DFT results

4H-silicon carbide, O–F complex (O_C–F_i), 4H polytype, charge 0, spin 1/2, on the quasi-cubic site of C, about Cs symmetry, nucleus: Si with 4 C at 1.87 to 1.89 Å, 2.73 Å from the atom with the most spin, mean of 2 alike | DD-PBE0 on HSE06 geometries | integrated spin magnetization in the atom's Voronoi volume 0.056 electrons
c-silicon, Hf interstitial (Hf_i), charge +1, spin 3/2, about Td symmetry, nucleus: Si with 4 Si at 2.35 to 2.36 Å, 5.96 Å from the atom with the most spin, mean of 12 alike | hybrid DFT (HSE06) | integrated spin magnetization in the atom's Voronoi volume 0.007 electrons | site-projected net spin of s character (PAW sphere) 0.001 electrons | site-projected net spin of p character (PAW sphere) 0.002 electrons